Simulation summary

Crystal	Space group	System	Theory	Remark	Result
AlCTa2	#194	nickel interstitial (Ni_i)	r2SCAN	not checked against measurements	E_sol(Ni) vs. bulk Ni -0.02 eV
alpha-Al2O3	R-3c	interstitial Cu, charge +2, 1 unpaired electron, no free-carrier scattering, 1e20 defects/cm³, averaged over directions	HSE06 (partly with r²SCAN force constants) + T-matrix and Boltzmann transport	the same calculation in r2SCAN missed its lab check on dopants that give free carriers; the defect's scattering is probably a little low; leaves out scattering by the defect's spin or reorientation	phonon thermal conductivity at 300 K including only the defect's force-constant perturbation and not its mass 27.9 W m-1 K-1
Langmuir–Hinshelwood step Rh(CH2CHCH2)(CO)2* + O* → Rh(CO)2* + CH2CH(CH2)O* on the (211) surface of Rh precovered with 7.5 O per nm²	-	slab cell with a surface area of 1.07 nm²	harmonic transition-state theory on optB88-vdW//rev-vdW-DF2	the same calculation in rev-vdW-DF2 missed its lab check on clean surfaces' barriers; the layer rearranges into a higher form than its reference, and a lower one may exist; the barrier may be too low, as DFT didn't follow the whole path; DFT didn't follow the whole path; may be too fast, as any rise to the separated fragments isn't counted	lg(kf/s⁻¹) at 200 °C, site-normalised, unit coverages -4.9; lg(kf/s⁻¹) at 300 °C, site-normalised, unit coverages -1.9; lg(kf/s⁻¹) at 400 °C, site-normalised, unit coverages 0.2
monoclinic O2Zr	#14	nitrogen–gallium defect pair (NO–GaZr), charge -1, spin 1/2, on the O site with 3 Zr at a mean 2.09 Å, about C1 symmetry, nucleus: O with 3 Zr at 2.04 to 2.17 Å, 2.96 Å from the atom with the most spin	HSE06	this charge is never the stable one	¹⁷O HFC principal value Aii (lowest in magnitude) -1.47 MHz; ¹⁷O principal hyperfine coupling constant (middle by magnitude) -1.75 MHz; largest-magnitude principal value of the ¹⁷O hyperfine tensor -12.4 MHz; core-polarisation term of the isotropic ¹⁷O HFCC 2.87 MHz
rutile O2Sn	#136	rhodium-on-tin substitution (RhSn), N↑ − N↓ equivalent to 1 μB at q = 0 and 0 μB at q = -1	HSE06	such energies were too low in their lab check	vertical electron photoionization energy of the defect in charge state -1 1.36 eV; vertical PL energy, valence band hole captured by the defect at q = -1 1.50 eV
amorphous In-Ga-Zn-O (In:Ga:Zn = 1:2:1)	-	O atom (bonded to 2 In and 1 Zn; 3.58 Å from the defect) at an O vacancy (charge +2; the missing O was bonded to 1 In, 1 Ga and 1 Zn; nearest metals Ga at 1.9 Å, Zn at 2.1 Å, In at 3.0 Å, In at 3.1 Å and In at 3.4 Å)	r2SCAN	not checked against measurements; a learned potential made the glass; the structure isn't a minimum in HSE06; includes a lasting rearrangement of the glass; without the cell's charged background, about 0.2 eV higher per unit of positive charge; with the core hole its sign may differ	O 1s binding energy shift in the initial-state approximation, relative to the O mean in the pristine film -0.06 eV; initial-state O 1s core-level binding energy shift relative to the same atom in the defect-free structure 0.31 eV
Gd_Ga substitutional defect at the 180° DW on (21-30) in wz-GaN	-	stepped IDB* (a kink each 2½ cells), propagating through movement of those kinks, net defect charge 0, one defect in each 87 Å² of wall	PBEsol on r²SCAN+rVV10 geometries	not checked against measurements	defect–domain-wall binding energy (positive = attractive) 0.135 eV; magnitude of the defect energy difference between the two domains 0.000 eV
amorphous In-Zn oxide (In:Zn = 5:1)	-	In atom (neighbours O at 2.09, 2.10, 2.14, 2.18 and 2.24 Å; nearest metal In at 3.17 Å; 2.1 Å from the defect) at an O vacancy (charge +2; the missing O was bonded to 4 In; nearest metals In at 2.1 Å, In at 2.4 Å, In at 2.6 Å, In at 3.1 Å and In at 3.1 Å)	LAK ΔSCF on r²SCAN geometries	not checked against measurements; a learned potential made the glass; without the cell's charged background, about 0.2 eV higher per unit of positive charge	In 3d core-level shift (CLS) from the mean In binding energy in the pristine film 0.50 eV
amorphous indium zinc oxide (1:3 In:Zn) with one O replaced by F	-	O site, d(O–Zn) = 1.92, 2.15 Å and d(O–In) = 2.17, 2.43 Å in the pristine structure	HSE06 (relaxed in HSE06)	a learned potential made the glass; not checked against measurements; one site in one model	Fermi level, counted upwards from the conduction band minimum, at which the ion takes two electrons and parts into a neutral O vacancy and a distant ion (charge +1) 0.81 eV
hydrogen-terminated silicon (100)-(2×1) with singly capped dimer atoms, modified by adding 5.1 × 10¹⁴ cm⁻² of HF	-	recoil ejection of SiF3 from the surface, 5.412 eV of recoil energy imparted along the outward normal to the entire SiF3 moiety, attached via 1 Si–Si bond with its Si lying 1.48 Å beneath the topmost atom, 1.18 nm² simulation cell, 0 K, single run	r²SCAN molecular dynamics	-	vertical displacement of SiF3 at 298.3 fs 3.50 Å; vertical displacement of SiF3 at 430.3 fs 4.00 Å
Cu	#225	ordered alloy with Te substituting for 1 of 16 Cu atoms, Cu15Te cell with Im-3m symmetry, no net charge	r2SCAN	good to about 1 Å³	ΔV per Te atom vs. the undoped host 13.5 Å³
Ni3Al	Pm-3m	L12 structure, in shear on (111) along [-1-12], other stresses relaxed	PBEsol	this method missed its lab check; in PBEsol an instability sets in before the peak	ideal shear strength (ISS) taken as the first peak in true stress 18.1 GPa; τ_ideal/G 0.272
the reaction NH3* → NH2* + H* on Mo(321) precovered with 2.4 (Cp) per nm²	-	1.67 nm² cell	rev-vdW-DF2	this method missed its lab check on clean surfaces' barriers; the layer rearranges into a lower form than its reference; the layer has a lower arrangement that the search missed	reverse Ea relative to isolated adsorbed products 2.08 eV
gas-phase dissociative ionization e⁻ + FeCpEt(CO)2 → FeEt(CO)2⁺ + Cp + 2 e⁻	-	-	r²SCAN-D4//ωB97X-D3(BJ)	not checked against measurements	reaction threshold energy from thermochemistry at 0 K 10.77 eV
Al dangling bond (backed by three N) with added OH near the interface of Si3N4 on the polar faces of Al0.25Ga0.75N	-	0.7 Å into Al0.25Ga0.75N from its metal-face (0001) plane, which forms interface 1 with Si3N4	HISS	one site in one model; shallow levels aren't counted; a lower structure may be missing; its depth differs with its charge	stable charge state across the Al0.25Ga0.75N band gap 0.00 e
B on Si's site near the interface of HfO2 on Si(001)	-	0.0 Å into the amorphous HfO2 from interface 1, the upper (001) face of Si against HfO2	HISS	one site in one model; a metastable level in HSE06; includes a wider rearrangement of the stack; the same calculation in HSE06 missed its lab check	+1/0 CTL with respect to the VBM of Si 1.19 eV
chlorinated monoclinic HfO2(-111), with 2.3 terminal Cl and 6.9 bridging Cl per nm²	-	recoil ejection of Cl from the surface, kick 50° from the outward normal at a random open azimuth to the Cl atom, which has 1 Cl-Hf bond to the surface and is outermost, 1.31 nm² cell at 0 K	r2SCAN	-	Cl–Hf bond length to the surface before the recoil 2.42 Å; Bader effective charge of the struck chlorine atom before momentum transfer -0.66 e; mean Bader charge on the bonded Hf neighbors before the kick 2.57 e
silicon-doped c-BN (F-43m) (Si on 3.12% of B sites, 2.7×10²¹ Si atoms per cm³)	-	periodic dopants in the neutral charge state, lattice vectors of the r2SCAN-relaxed undoped host, spin-orbit effects omitted	LAK on r²SCAN geometries	not checked against measurements	penetration of the Fermi level into the conduction band 0.712 eV
PtAl2	Fm-3m	Li on Pt's site, rich limits set by the pure elements or spontaneous vacancies, ignoring other compounds	r2SCAN	not checked against measurements	solution energy of Li under Pt-rich conditions, relative to bulk Li 3.73 eV; solution energy of Li under Al-rich conditions, relative to bulk Li 0.83 eV
α-GaN	-	zinc–cadmium defect pair (ZnGa–CdGa), global-minimum configuration found for each charge state	r2SCAN	not checked against measurements	(0/1−) charge transition level above the VBM 0.31 eV; pressure coefficient of the (0/-1) transition level relative to the valence band maximum 3 meV/GPa; linear pressure coefficient of E_CBM − ε(0/-1) 33 meV/GPa
the aqueous cleavage of the Si-Si bond of SiH(OH)-SiH2 in the ring SiH(OH)(SiH2)5 (a cluster model of amorphous silicon) by F⁻	-	3 further explicit waters, etchant at 1 mol/L, associative path	ωB97M-V/SMD//B3LYP-D4	this method missed its lab check; rough, as its top isn't a saddle	contribution of the gas-phase electronic energy to Δ‡G at T = 25 °C -137.6 kJ/mol; solvation contribution to the Gibbs free energy of activation (implicit solvent, 25 °C) 109.4 kJ/mol; zero-point energy contribution to the Gibbs free energy of activation at 25 °C 10.3 kJ/mol; thermal enthalpy component of the free energy barrier at 25 °C -4.1 kJ/mol; entropic contribution (−TΔS‡) to the Gibbs free energy of activation at 25 °C 65.6 kJ/mol
the gas-phase insertion WBr5 + SiHCl → W(SiHBrCl)Br4	-	-	ωB97X-D3(BJ)	-	length of the reacting W–Br bond in the first reactant 2.39 Å; Mayer bond order (MBO) of the reactive W–Br bond in the first reactant 1.20; Hirshfeld charge of W in the first reactant 0.39 e
amorphous In2O3	-	O atom (bonded to 4 In; 3.12 Å from the defect) at interstitial H (charge +1; as a hydroxyl; nearest metals In at 2.4 Å, In at 2.7 Å, In at 2.7 Å, In at 2.8 Å and In at 2.8 Å)	LAK on r²SCAN geometries	such values missed their lab check; a learned potential made the glass	¹⁷O quadrupolar coupling constant C_Q -1.12 MHz
interstitial F in amorphous In-Ga-Zn oxide (In:Ga:Zn = 1:1:4)	-	Fermi level at the conduction band minimum, against ½F2	HISS	a learned potential made the glass; not checked against measurements	standard deviation of the defect formation energy across sites (q = -1) 0.28 eV